Computed values

RPBE gives cubic CoSi2 in Fm-3m (fluorite lattice, stretched by the same strain in all directions in the (111) plane, thickness free to change) (remark: not checked against measurements; in r2SCAN an instability sets in before the peak) an ideal biaxial strength (first peak of the true stress) of 27.9 GPa and an engineering biaxial strain at the peak stress of 20 %.
ωB97M-V/SMD//B3LYP-D4 gives aqueous-phase silicon–nitrogen bond scission by HF with H3O⁺ participation in silicon oxynitride modeled as the Si(NHSiH3)(OSiH3)(OH)-NHSiH3 cluster (reactants plus 3 explicit H2O, preformed etchant complex conc. 1 M, associative mechanism) (remark: this method missed its lab check; no saddle was found, so a constrained structure stands in for it) a Gibbs energy of the third transition state relative to the separated reactants (Si-N breaks, 25 °C) of -9.7 kJ/mol.
r2SCAN+rVV10 gives a single Al adatom on bare GaAs(110) (unreacted with the surface) (remark: this method missed its lab check) a binding energy against the free atom (positive if bound) of 2.30 eV.
ωB97M-V/C-PCM//B3LYP-D4 predicts that the aqueous cleavage of the Si-O bond of Si(C2H5)(OH)2-OSiH3 (a cluster model of a low-k film or a silane's monolayer) by acid hydrolysis with H3O⁺ (associative pathway, 3 additional explicit waters, etchant concentration 1 mol/L) (remark: this method missed its lab check; probably too high, as the hydronium must stay beside the bond) has a Gibbs energy of the reactant complex relative to the separated reactants (25 °C) of 34.4 kJ/mol, a Gibbs energy of the first transition state relative to the separated reactants (Si-O forms and 2 H transfers, 25 °C) of 91.5 kJ/mol, a Gibbs energy of the intermediate relative to the separated reactants (adduct, 25 °C) of 89.4 kJ/mol, a Gibbs energy of the second transition state relative to the separated reactants (Si-O breaks and H transfer, 25 °C) of 91.4 kJ/mol and a Gibbs energy of the product complex relative to the separated reactants (25 °C) of 55.5 kJ/mol.
HSE06 on r2SCAN geometries gives a Ga atom (bonded to 4 O; 3.87 Å from the defect) (the lower in coupling of 2 such) at an O vacancy holding one H (charge +1; as H on metal; the missing O was bonded to 2 In and 1 Zn; nearest metals Zn at 1.8 Å, In at 2.1 Å, In at 2.1 Å, Ga at 3.3 Å and Zn at 3.5 Å) in a-InGaZnO4 (cooling rate 3 K/ps) (remark: such values missed their lab check; a learned potential made the glass) a quadrupole coupling C_Q of ⁷¹Ga of -28.6 MHz.
rev-vdW-DF2 gives atomic P on the Si-terminated tetragonal MoSi2(112) surface (1.2 P/nm², most stable site) (remark: this method missed its lab check on pure metals) an adsorption energy (P taken from gaseous PH3 minus 3/2 H2, negative if exothermic) of -1.07 eV.
r2SCAN meta-GGA predicts that O interstitial in amorphous In-Ga-Zn-O (In:Ga:Zn = 3:2:1) (at a site where it rests at charge 0 as a peroxide ion, with O bonded to Zn at 2.10 Å, In at 2.13 Å, In at 2.37 Å, and O bonded to Ga at 2.08 Å, In at 2.27 Å, In at 2.58 Å) (remark: a learned potential made the glass; not checked against measurements, and a related check on crystals missed; a single hole may be bound too weakly; one site in one model) has an effective correlation energy U of -0.66 eV.
RPBE//r2SCAN+rVV10 predicts that the ligand transfer F* + Al(CH3)3 → CH3* + AlF(CH3)2, which hands CH3 to a top Sn atom (originally bonded to 6 F) on SnF4 surface with (001) orientation (surface area of 1.65 nm² per cell) (remark: r2SCAN+rVV10 missed its lab check on barriers; a higher saddle may lie on the way; a lower path may exist; its electronic state is in doubt) has an activation barrier (from the adsorbed state) of 0.57 eV.